Compound  Symmetry  Case  Theory  Formation energy [eV per atom]
FeCo2Ir2ZnGa2  P4mm  1 + 1 superlattice  LDA  -0.26
Pt4CuAuIn2  P4/nmm  2 + 2 superlattice  SevenNet-l3i5 (machine-learned potential)  -0.36